hexagonal barium cobaltate | r2SCAN | shear modulus 34 GPa | Young's modulus 93 GPa
Rh2CrTiB2 (P-62m, No. 189) | r2SCAN | shear modulus 131 GPa | Young's modulus 331 GPa
InIrGd (P-62m, No. 189) | r2SCAN | shear modulus 38 GPa | Young's modulus 102 GPa
PdNa2H2 (I4/mmm, No. 139) | r2SCAN+rVV10 | shear modulus 21 GPa | Young's modulus 51 GPa
Co6Zr2B (Fm-3m, No. 225) | r2SCAN | shear modulus 91 GPa | Young's modulus 238 GPa
RhTc8 (I4/mmm, No. 139) | r2SCAN | shear modulus 144 GPa | Young's modulus 375 GPa
HfGeTe4 (Cmc21, No. 36) | r2SCAN+D4 | shear modulus 19 GPa | Young's modulus 46 GPa
AsHS2 (Cc, No. 9) | r2SCAN | shear modulus 5 GPa | Young's modulus 13 GPa
CuCsS3 (C2/c, No. 15) | r2SCAN+rVV10 | shear modulus 11 GPa | Young's modulus 28 GPa
Mg2Pd (Fd-3m) | r2SCAN+rVV10 | shear modulus 32 GPa | Young's modulus 85 GPa
LuLa2Se3 (P-3m1, No. 164) | r2SCAN | shear modulus 37 GPa | Young's modulus 96 GPa
Mg2SCl2 (P-3m1, No. 164) | r2SCAN | shear modulus 14 GPa | Young's modulus 36 GPa